Calculated properties

When a parallel GaS homobilayer undergoing a sliding-induced stacking transition from AbbA BccB to AbbA CaaC (with -4% biaxial strain applied, stacking notation starts at the bottom, capitals mark anions) is calculated with DFT (LDA) (remark: not checked against measurements), the single-layer 2D elastic constant C11 is 121.0 N/m and the single-layer 2D elastic constant C12 is 36.5 N/m.